Relaxed structures from a DFT study of a Si dangling bond (backed by three O) near the interface of SiO2 on Si(001) (model 2)

They can include metastable forms and reference structures, such as a clean host or a free molecule. Learned potentials proposed many of the starting structures, and made any amorphous part.

A reaction's end (H6O84Si167, charge +1, net moment 1 μB), relaxed in r2SCAN:
257
Lattice="12.1738 0 0 0 12.1738 0 0.0833 -0.0539 29.9199" pbc="T T T"
H 12.116 8.186 0.045
Si 9.063 6.956 0.195
Si 7.04 10.749 0.563
Si 4.112 5.248 0.669
O 7.841 7.922 0.669
Si 0.937 0.413 0.828
O 8.617 5.556 0.876
O 3.859 6.799 1.046
H 3.511 1.235 1.108
Si 10.068 3.01 1.083
Si 11.162 7.755 1.083
O 2.047 11.422 1.132
Si 4.895 1.762 1.227
Si 0.029 4.092 1.224
Si 10.914 11.646 1.264
O 2.987 9.101 1.87
Si 7.314 8.832 1.952
Si 6.141 0.06 2.219
Si 8.735 4.597 2.207
Si 1.136 2.334 2.307
Si 4.738 3.764 2.373
Si 3.537 7.652 2.406
Si 2.512 10.562 2.447
Si 9.917 1.154 2.476
Si 12.056 6.07 2.456
Si 10.991 9.652 2.462
Si 6.746 4.278 3.524
Si 5.581 7.999 3.505
Si 7.928 0.667 3.635
Si 9.031 9.188 3.622
Si 4.346 11.495 3.615
Si 2.958 3.009 3.685
Si 1.796 6.678 3.698
Si 10.268 5.463 3.806
Si 0.636 10.223 3.822
Si 11.642 1.814 3.875
Si 6.131 6.127 4.892
Si 3.678 1.165 4.976
Si 7.31 2.485 4.986
Si 9.639 7.349 5.041
Si 4.938 9.714 5.015
Si 8.491 10.996 5.015
Si 2.39 4.843 5.05
Si 0.047 12.106 5.126
Si 10.967 3.661 5.151
Si 1.222 8.431 5.164
Si 5.489 1.833 6.347
Si 4.292 5.48 6.305
Si 1.893 0.564 6.415
Si 9.112 3.036 6.423
Si 7.856 6.703 6.401
Si 11.502 7.886 6.429
Si 3.102 9.094 6.401
Si 6.704 10.361 6.402
Si 10.335 11.539 6.401
Si 0.614 4.272 6.481
Si 6.098 0.014 7.735
Si 4.883 3.66 7.714
Si 3.682 7.272 7.743
Si 9.739 1.194 7.758
Si 1.25 2.4 7.767
Si 8.5 4.874 7.763
Si 12.143 6.089 7.815
Si 7.281 8.531 7.765
Si 10.938 9.727 7.778
Si 2.484 10.921 7.772
Si 7.923 0.584 9.109
Si 11.585 1.778 9.115
Si 3.069 3.038 9.113
Si 6.689 4.249 9.124
Si 1.835 6.713 9.117
Si 5.467 7.917 9.129
Si 9.11 9.118 9.123
Si 0.622 10.331 9.11
Si 4.295 11.573 9.117
Si 10.319 5.461 9.152
Si 3.672 1.204 10.489
Si 7.292 2.389 10.464
Si 10.946 3.599 10.461
Si 2.445 4.874 10.456
Si 6.101 6.1 10.475
Si 9.726 7.315 10.489
Si 1.228 8.534 10.501
Si 4.875 9.758 10.487
Si 8.53 10.945 10.487
Si 12.197 12.133 10.506
Si 9.12 2.96 11.813
Si 0.604 4.249 11.784
Si 4.277 5.482 11.817
Si 11.547 7.936 11.848
Si 6.701 10.366 11.84
Si 1.863 0.564 11.869
Si 5.489 1.791 11.866
Si 7.911 6.727 11.853
Si 3.048 9.184 11.859
Si 10.366 11.502 11.867
Si 1.255 2.44 13.132
Si 8.5 4.822 13.094
Si 12.123 6.068 13.126
Si 3.689 7.337 13.139
Si 9.718 1.135 13.208
Si 4.91 3.657 13.176
Si 7.353 8.598 13.22
Si 10.983 9.719 13.316
Si 2.435 10.941 13.341
Si 6.043 12.125 13.261
Si 11.607 1.794 14.444
Si 1.8 6.738 14.373
Si 3.086 3.037 14.495
Si 6.745 4.261 14.536
Si 10.272 5.427 14.463
Si 5.519 7.956 14.512
Si 7.879 0.517 14.599
Si 9.142 9.158 14.701
Si 4.273 11.496 14.74
Si 0.604 10.341 14.756
Si 2.543 4.982 15.683
Si 10.978 3.599 15.77
Si 6.354 6.2 15.818
Si 3.678 1.277 15.948
Si 7.409 2.437 15.865
Si 9.403 7.108 15.874
Si 12.165 0.138 16.004
Si 1.152 8.346 15.969
Si 4.856 9.569 16.115
Si 8.503 10.98 16.151
O 7.867 6.654 16.443
Si 0.612 4.489 16.941
Si 4.218 6.033 17.027
Si 11.483 7.286 17.137
Si 10.124 0.265 17.241
Si 5.565 1.979 17.199
Si 9.373 2.593 17.183
Si 1.81 0.902 17.328
Si 3.2 8.222 17.284
Si 6.755 9.961 17.532
O 12.127 5.853 17.61
O 5.3 3.329 18.07
H 2.176 11.959 18.238
O 5.999 0.857 18.289
Si 1.457 2.986 18.48
O 11.323 8.083 18.542
O 9.181 3.358 18.657
Si 4.25 4.394 18.688
O 2.968 8.527 18.894
O 2.874 3.599 19.044
Si 6.04 11.601 19.022
O 9.9 10.174 19.215
Si 7.264 8.397 19.339
O 8.819 7.855 19.442
Si 10.52 11.657 19.4
O 6.242 7.117 19.473
Si 10.231 8.645 19.565
O 4.565 11.33 19.657
O 0.446 2.87 19.75
O 12.09 11.657 19.872
O 4.871 4.918 20.094
Si 8.937 3.226 20.249
O 7.102 11.703 20.262
O 7.904 2.012 20.53
Si 2.909 8.308 20.494
Si 5.359 6.362 20.618
H 7.017 9.196 20.564
O 9.69 0.124 20.653
O 2.365 0.029 20.841
Si 8.15 0.487 21.027
O 10.329 2.929 21.017
O 8.266 4.535 20.953
O 4.051 7.253 20.98
O 1.42 7.87 20.954
O 10.957 8.651 21.003
Si 3.664 11.232 20.982
Si 11.921 2.74 21.186
O 3.208 9.713 21.228
Si 0.777 12.096 21.183
Si 12.177 7.886 21.737
O 0.181 1.3 21.78
O 11.664 6.357 21.842
O 6.293 6.013 21.915
O 0.228 3.847 22.248
Si 7.366 4.854 22.262
O 0.684 10.972 22.318
O 4.583 11.639 22.262
O 6.653 3.443 22.744
Si 12.021 5.243 22.938
O 0.122 8.613 23.196
O 8.247 5.318 23.546
Si 0.08 10.188 23.57
O 4.931 1.597 23.683
O 1.12 5.801 23.741
Si 4.603 0.007 23.76
O 10.74 10.743 23.803
Si 6.02 2.712 24.006
O 10.82 5.12 24.002
O 3.206 11.889 24.482
Si 9.378 4.805 24.586
O 9.282 3.169 24.68
O 5.866 11.6 24.656
H 6.822 0.757 24.827
O 7.22 1.686 24.811
O 8.218 10.595 24.78
O 6.204 8.942 24.933
O 0.997 10.476 24.884
O 3.233 5.184 24.972
O 5.581 6.373 24.957
Si 9.746 11.045 25.031
O 5.516 3.763 25.079
O 9.624 0.507 25.224
Si 1.651 5.396 25.194
Si 6.737 10.392 25.373
Si 8.836 1.874 25.48
Si 4.723 5.117 25.505
Si 2.405 10.952 25.532
O 0.977 3.966 25.607
Si 6.027 7.631 25.869
O 3.344 9.694 25.915
O 9.206 5.468 26.049
O 1.327 6.612 26.216
O 10.315 10.152 26.235
O 2.935 2.472 26.538
O 7.416 7.305 26.625
O 0.467 1.544 26.806
Si 1.39 2.903 26.768
O 2.165 11.746 26.911
O 8.689 2.197 27.03
O 4.882 7.902 26.972
O 6.677 10.548 26.987
O 4.696 5.144 27.113
H 3.615 2.616 27.206
Si 8.274 6.073 27.238
Si 3.749 8.99 27.331
O 12.039 8.493 27.496
Si 1.112 7.419 27.61
Si 11.142 9.857 27.59
Si 0.907 0.227 27.685
O 7.275 4.873 27.697
O 12.007 11.206 27.841
O 2.441 8.291 27.962
O 5.473 2.921 28.065
O 1.154 3.68 28.145
Si 5.765 4.522 28.148
O 5.534 0.305 28.251
O 4.436 10.061 28.343
Si 5.851 10.876 28.394
O 9.271 0.139 28.486
O 9.129 6.634 28.491
Si 8.864 1.702 28.569
O 0.926 6.263 28.741
O 10.01 9.779 28.765
Si 5.862 1.682 29.06
O 1.267 0.752 29.171
O 7.457 1.821 29.335
Si 1.322 4.77 29.31
O 9.886 2.646 29.377
O 5.498 5.134 29.604
Si 9.4 11.087 29.597
O 2.899 4.707 29.738

A reaction's end (H6O84Si167, charge +1, net moment 1 μB), relaxed in r2SCAN:
257
Lattice="12.1738 0 0 0 12.1738 0 0.0833 -0.0539 29.9199" pbc="T T T"
H 12.119 8.169 0.042
Si 9.068 6.952 0.22
Si 7.037 10.753 0.535
Si 4.108 5.253 0.67
O 7.855 7.947 0.658
Si 0.949 0.41 0.802
O 8.593 5.586 0.946
H 3.526 1.233 1.131
Si 10.059 3.016 1.088
O 3.875 6.806 1.058
Si 11.168 7.756 1.09
O 2.054 11.424 1.138
Si 4.912 1.762 1.226
Si 0.024 4.099 1.206
Si 10.921 11.65 1.255
Si 7.321 8.849 1.941
O 2.993 9.103 1.886
Si 6.153 0.056 2.212
Si 8.736 4.592 2.241
Si 1.139 2.339 2.286
Si 4.743 3.764 2.371
Si 3.547 7.654 2.416
Si 9.927 1.155 2.478
Si 12.061 6.067 2.459
Si 11.003 9.659 2.46
Si 2.52 10.568 2.454
Si 6.743 4.273 3.542
Si 5.594 8.003 3.51
Si 7.937 0.662 3.635
Si 9.041 9.192 3.619
Si 4.359 11.499 3.617
Si 2.96 3.008 3.678
Si 1.802 6.677 3.703
Si 10.283 5.459 3.823
Si 0.643 10.226 3.828
Si 11.656 1.816 3.869
Si 6.135 6.128 4.9
Si 3.683 1.167 4.976
Si 7.314 2.477 4.994
Si 9.646 7.352 5.045
Si 4.945 9.716 5.019
Si 8.5 10.995 5.019
Si 2.397 4.84 5.053
Si 0.056 12.111 5.129
Si 10.98 3.656 5.16
Si 1.228 8.432 5.167
Si 4.296 5.481 6.312
Si 1.901 0.567 6.421
Si 5.492 1.831 6.354
Si 9.119 3.035 6.429
Si 7.864 6.705 6.406
Si 11.508 7.89 6.435
Si 3.108 9.095 6.405
Si 6.712 10.361 6.407
Si 10.343 11.542 6.406
Si 0.624 4.273 6.49
Si 6.103 0.012 7.743
Si 4.888 3.662 7.721
Si 9.747 1.195 7.767
Si 1.258 2.402 7.777
Si 8.507 4.875 7.769
Si 12.148 6.092 7.823
Si 3.685 7.273 7.75
Si 7.285 8.531 7.771
Si 10.945 9.73 7.785
Si 2.49 10.922 7.777
Si 7.929 0.585 9.116
Si 11.592 1.78 9.126
Si 3.075 3.042 9.124
Si 6.693 4.253 9.132
Si 1.839 6.718 9.128
Si 5.471 7.918 9.137
Si 9.115 9.119 9.129
Si 0.629 10.334 9.119
Si 4.3 11.571 9.126
Si 10.325 5.463 9.161
Si 3.675 1.204 10.496
Si 7.297 2.391 10.47
Si 10.953 3.602 10.472
Si 2.45 4.88 10.467
Si 6.104 6.103 10.486
Si 9.731 7.319 10.499
Si 1.233 8.539 10.515
Si 4.876 9.757 10.499
Si 8.533 10.944 10.494
Si 0.029 12.133 10.518
Si 9.124 2.965 11.82
Si 0.61 4.254 11.798
Si 4.279 5.492 11.833
Si 1.87 0.563 11.882
Si 5.492 1.794 11.87
Si 7.915 6.732 11.864
Si 11.551 7.942 11.861
Si 3.051 9.187 11.879
Si 6.704 10.367 11.85
Si 10.369 11.5 11.875
Si 1.261 2.439 13.141
Si 8.507 4.827 13.105
Si 12.133 6.077 13.139
Si 9.717 1.134 13.209
Si 4.912 3.659 13.18
Si 3.692 7.344 13.168
Si 7.357 8.603 13.235
Si 10.986 9.722 13.335
Si 6.037 12.127 13.266
Si 2.436 10.942 13.365
Si 11.607 1.787 14.443
Si 1.803 6.741 14.404
Si 3.094 3.036 14.503
Si 6.742 4.273 14.54
Si 10.28 5.438 14.471
Si 5.53 7.967 14.54
Si 7.87 0.526 14.596
Si 9.145 9.159 14.722
Si 0.603 10.339 14.784
Si 4.277 11.503 14.764
Si 2.556 4.973 15.697
Si 10.99 3.599 15.756
Si 6.361 6.204 15.837
Si 7.401 2.446 15.861
Si 9.41 7.11 15.897
Si 12.159 0.145 16.02
Si 3.672 1.282 15.973
Si 1.155 8.345 16.009
Si 4.858 9.577 16.154
Si 8.507 11.005 16.155
O 7.873 6.659 16.469
Si 0.63 4.447 16.945
Si 4.225 6.028 17.044
Si 10.101 0.311 17.238
Si 5.564 2.001 17.208
Si 9.364 2.637 17.162
Si 11.494 7.25 17.164
Si 3.208 8.214 17.325
Si 1.8 0.898 17.356
O 12.14 5.811 17.593
Si 6.791 9.957 17.57
O 5.323 3.33 18.114
H 2.15 11.928 18.239
O 5.998 0.854 18.308
Si 1.466 2.975 18.525
O 9.153 3.443 18.612
O 11.343 7.944 18.622
Si 4.261 4.401 18.714
O 2.998 8.511 18.94
Si 5.905 11.59 18.978
O 2.891 3.591 19.06
O 9.98 10.111 19.062
Si 7.28 8.413 19.402
Si 10.449 11.626 19.36
O 8.822 7.861 19.505
O 6.235 7.167 19.551
Si 10.259 8.615 19.577
O 4.435 11.313 19.591
O 0.481 2.876 19.816
O 11.979 11.722 19.916
O 4.873 4.943 20.112
Si 8.914 3.242 20.196
O 7.867 1.998 20.372
Si 2.912 8.294 20.542
H 7.057 9.264 20.603
O 6.728 11.84 20.566
O 9.441 12.069 20.587
Si 5.369 6.364 20.687
O 2.284 0.032 20.838
O 10.282 2.771 20.915
O 8.276 4.5 20.984
O 1.416 7.88 20.978
O 10.969 8.717 21.017
Si 3.57 11.238 20.961
Si 8.1 0.589 21.102
O 4.058 7.257 21.052
Si 11.871 2.726 21.208
Si 0.699 12.101 21.222
O 3.196 9.717 21.264
H 6.023 11.755 21.29
O 0.135 1.302 21.842
O 11.645 6.383 21.819
Si 12.166 7.907 21.756
O 6.323 5.985 21.948
O 4.63 11.706 22.132
O 12.217 3.858 22.277
Si 7.361 4.785 22.314
O 0.644 10.938 22.306
O 6.623 3.389 22.726
Si 11.978 5.293 22.954
O 0.103 8.606 23.222
O 8.258 5.222 23.589
Si 12.212 10.185 23.588
Si 4.617 -0.015 23.729
O 4.992 1.543 23.677
O 1.15 5.775 23.679
O 10.71 10.751 23.791
Si 6.121 2.627 24.072
O 10.817 5.304 24.057
O 3.148 11.859 24.319
O 5.73 11.355 24.544
Si 9.424 4.784 24.637
O 9.536 3.166 24.721
O 8.208 10.635 24.742
O 7.326 1.826 24.812
O 6.336 8.854 24.94
O 0.97 10.486 24.881
O 5.463 3.718 25.042
O 3.242 5.237 24.977
O 5.638 6.322 24.953
Si 9.723 11.092 25.03
O 9.661 0.533 25.229
Si 1.656 5.408 25.16
Si 6.735 10.367 25.331
Si 8.827 1.908 25.445
Si 4.74 5.082 25.484
Si 2.404 10.973 25.465
O 0.981 3.982 25.581
Si 6.057 7.579 25.879
O 3.342 9.719 25.859
O 9.194 5.445 26.092
O 1.279 6.627 26.16
O 10.297 10.172 26.221
O 2.937 2.493 26.488
Si 1.396 2.918 26.741
O 7.383 7.245 26.737
O 0.47 1.563 26.799
O 2.188 11.795 26.833
O 4.848 7.889 26.905
O 6.658 10.552 26.95
O 8.75 2.229 27.019
O 4.721 5.133 27.098
H 3.628 2.587 27.154
Si 8.272 6.016 27.295
Si 3.737 8.991 27.267
O 12.015 8.494 27.471
Si 0.928 0.235 27.645
Si 1.091 7.427 27.561
Si 11.14 9.872 27.561
O 7.294 4.803 27.759
O 12.043 11.2 27.801
O 2.42 8.304 27.895
O 5.428 2.902 28.076
O 1.179 3.69 28.126
Si 5.759 4.496 28.149
O 5.494 0.287 28.259
O 4.426 10.039 28.303
Si 5.836 10.864 28.35
O 9.299 0.155 28.485
Si 8.872 1.719 28.536
O 9.152 6.58 28.533
O 0.926 6.273 28.701
O 10.028 9.796 28.758
Si 5.857 1.664 29.046
O 1.297 0.728 29.145
O 7.453 1.801 29.297
Si 1.316 4.787 29.285
O 9.866 2.658 29.395
O 5.482 5.125 29.6
Si 9.406 11.1 29.581
O 2.879 4.729 29.76

A reaction's end (H6O84Si167, charge +1, net moment 1 μB), relaxed in r2SCAN:
257
Lattice="12.1738 0 0 0 12.1738 0 0.0833 -0.0539 29.9199" pbc="T T T"
H 12.124 8.175 0.055
Si 9.066 6.934 0.201
Si 7.024 10.738 0.528
Si 4.11 5.243 0.662
O 7.855 7.921 0.667
Si 0.935 0.399 0.81
O 8.605 5.562 0.929
H 3.53 1.222 1.119
Si 10.065 2.999 1.093
O 3.876 6.794 1.067
Si 11.162 7.743 1.084
O 2.041 11.412 1.148
Si 4.917 1.75 1.208
Si 0.027 4.086 1.212
Si 10.906 11.63 1.244
Si 7.316 8.837 1.931
O 2.982 9.09 1.899
Si 6.149 0.043 2.205
Si 8.735 4.58 2.232
Si 1.135 2.324 2.294
Si 4.74 3.748 2.362
Si 3.543 7.641 2.418
Si 9.919 1.133 2.478
Si 12.056 6.057 2.457
Si 10.988 9.643 2.457
Si 2.51 10.557 2.457
Si 6.737 4.262 3.533
Si 5.593 7.992 3.515
Si 7.928 0.651 3.635
Si 9.028 9.18 3.624
Si 4.357 11.49 3.616
Si 2.96 2.995 3.674
Si 1.791 6.662 3.707
Si 10.275 5.449 3.821
Si 0.625 10.213 3.831
Si 11.646 1.802 3.87
Si 6.131 6.115 4.897
Si 3.679 1.155 4.977
Si 7.307 2.468 4.99
Si 9.638 7.339 5.042
Si 4.936 9.705 5.017
Si 8.487 10.984 5.02
Si 2.397 4.824 5.05
Si 0.043 12.096 5.131
Si 10.974 3.645 5.158
Si 1.222 8.418 5.166
Si 4.29 5.471 6.312
Si 1.894 0.558 6.418
Si 5.487 1.823 6.353
Si 9.11 3.028 6.425
Si 7.852 6.697 6.41
Si 11.494 7.88 6.437
Si 3.098 9.086 6.409
Si 6.701 10.355 6.413
Si 10.332 11.533 6.41
Si 0.618 4.262 6.486
Si 6.091 0.005 7.747
Si 4.884 3.652 7.72
Si 3.678 7.261 7.75
Si 9.736 1.188 7.765
Si 1.253 2.39 7.774
Si 8.502 4.867 7.766
Si 12.146 6.081 7.818
Si 7.275 8.523 7.773
Si 10.935 9.718 7.786
Si 2.478 10.91 7.778
Si 7.92 0.581 9.117
Si 11.584 1.775 9.119
Si 3.068 3.033 9.119
Si 6.685 4.247 9.13
Si 1.827 6.711 9.128
Si 5.455 7.915 9.14
Si 9.102 9.117 9.133
Si 0.619 10.329 9.12
Si 4.287 11.569 9.129
Si 10.314 5.459 9.157
Si 3.665 1.199 10.499
Si 7.288 2.389 10.469
Si 10.946 3.596 10.464
Si 2.441 4.867 10.46
Si 6.1 6.098 10.48
Si 9.727 7.312 10.496
Si 1.223 8.528 10.514
Si 4.864 9.75 10.505
Si 8.524 10.941 10.498
Si 12.192 12.129 10.513
Si 9.116 2.961 11.818
Si 0.596 4.247 11.793
Si 4.266 5.485 11.819
Si 1.856 0.565 11.879
Si 5.486 1.79 11.874
Si 7.903 6.734 11.86
Si 11.54 7.943 11.86
Si 3.032 9.189 11.881
Si 6.693 10.369 11.851
Si 10.364 11.501 11.875
Si 1.242 2.435 13.144
Si 8.501 4.826 13.094
Si 12.122 6.07 13.13
Si 9.712 1.132 13.212
Si 4.903 3.661 13.172
Si 3.687 7.332 13.151
Si 7.354 8.603 13.233
Si 10.978 9.722 13.333
Si 6.035 12.126 13.273
Si 2.421 10.947 13.364
Si 1.789 6.745 14.387
Si 11.592 1.787 14.464
Si 3.075 3.042 14.496
Si 6.733 4.271 14.531
Si 10.268 5.434 14.464
Si 5.511 7.969 14.519
Si 7.877 0.519 14.607
Si 9.139 9.174 14.72
Si 0.587 10.354 14.786
Si 4.267 11.504 14.755
Si 2.551 4.987 15.689
Si 7.403 2.448 15.85
Si 10.972 3.606 15.768
Si 6.354 6.207 15.818
Si 9.403 7.115 15.88
Si 3.665 1.29 15.952
Si 1.153 8.353 15.986
Si 12.13 0.145 16.055
Si 4.859 9.577 16.128
Si 8.484 10.99 16.181
O 7.869 6.652 16.434
Si 0.611 4.479 16.947
Si 4.221 6.04 17.029
Si 11.485 7.283 17.143
Si 5.565 1.989 17.193
Si 9.347 2.638 17.193
Si 10.069 0.309 17.301
Si 1.802 0.906 17.344
Si 3.209 8.228 17.301
O 12.13 5.848 17.598
Si 6.748 9.957 17.552
O 5.333 3.346 18.059
O 5.991 0.838 18.236
H 2.187 11.955 18.233
Si 1.472 2.991 18.506
O 9.16 3.435 18.63
O 11.332 8.065 18.551
Si 4.279 4.4 18.691
O 2.993 8.519 18.905
O 2.906 3.593 19.012
Si 6.05 11.611 19.031
O 9.93 10.174 19.168
O 8.83 7.865 19.447
Si 7.27 8.393 19.364
Si 10.505 11.654 19.447
O 6.255 7.112 19.488
Si 10.244 8.647 19.569
O 4.553 11.351 19.621
O 0.504 2.911 19.799
O 12.082 11.691 19.873
O 4.873 4.93 20.093
Si 8.906 3.163 20.221
O 7.114 11.697 20.237
O 7.946 1.892 20.353
Si 2.944 8.324 20.518
H 7.027 9.204 20.578
Si 5.387 6.355 20.654
O 2.37 0.037 20.803
O 9.696 -0.039 20.863
O 10.326 2.82 20.919
O 8.259 4.444 20.985
O 4.08 7.261 21
O 1.444 7.911 20.965
O 10.98 8.692 20.997
Si 3.691 11.262 20.977
Si 11.902 2.741 21.198
O 3.247 9.736 21.223
Si 0.805 12.108 21.18
Si 7.802 0.556 21.349
Si 12.196 7.913 21.74
H 10.118 11.876 21.7
O 0.182 1.298 21.784
O 11.7 6.381 21.805
O 6.331 5.981 21.921
O 4.587 11.71 22.231
O 0.106 3.852 22.284
Si 7.35 4.764 22.301
O 0.671 10.964 22.286
O 6.585 3.398 22.744
Si 12.002 5.288 22.946
O 0.107 8.633 23.201
O 8.249 5.216 23.576
Si 12.228 10.213 23.563
O 1.153 5.786 23.705
O 10.709 10.798 23.729
Si 4.614 0.004 23.774
O 4.953 1.573 23.768
O 10.816 5.303 24.022
Si 6.117 2.628 24.095
O 3.146 11.896 24.404
Si 9.425 4.781 24.608
O 9.553 3.167 24.708
O 5.71 11.397 24.651
O 8.22 10.623 24.77
O 7.32 1.858 24.869
O 5.612 6.351 24.949
O 6.328 8.875 24.947
O 0.95 10.514 24.879
O 3.24 5.216 25
Si 9.731 11.105 25.002
O 5.493 3.743 25.076
O 9.67 0.539 25.228
Si 1.657 5.4 25.177
Si 6.738 10.385 25.346
Si 8.836 1.917 25.435
Si 4.746 5.095 25.488
Si 2.389 10.977 25.486
O 0.977 3.975 25.597
Si 6.051 7.598 25.876
O 3.296 9.693 25.873
O 9.199 5.444 26.071
O 1.287 6.615 26.188
O 10.36 10.177 26.167
O 2.919 2.447 26.535
O 7.381 7.241 26.725
O 0.457 1.554 26.812
Si 1.387 2.906 26.752
O 4.859 7.905 26.924
O 2.16 11.754 26.883
O 8.803 2.243 27.018
O 6.69 10.524 26.982
H 3.636 2.645 27.148
O 4.725 5.157 27.108
Si 8.275 6.014 27.268
Si 3.728 8.99 27.276
O 12.026 8.499 27.485
Si 11.14 9.873 27.54
Si 1.097 7.424 27.578
Si 0.909 0.229 27.664
O 7.303 4.804 27.759
O 12.009 11.209 27.848
O 2.43 8.285 27.933
O 5.423 2.912 28.074
O 1.16 3.686 28.136
Si 5.766 4.505 28.141
O 5.512 0.288 28.256
O 4.415 10.054 28.303
Si 5.833 10.86 28.342
O 9.282 0.151 28.487
Si 8.883 1.723 28.526
O 9.152 6.577 28.518
O 0.914 6.274 28.726
O 9.997 9.785 28.716
Si 5.868 1.67 29.027
O 1.277 0.736 29.165
O 7.46 1.824 29.284
Si 1.311 4.784 29.286
O 9.884 2.638 29.407
O 5.489 5.119 29.605
Si 9.392 11.081 29.556
O 2.876 4.724 29.761
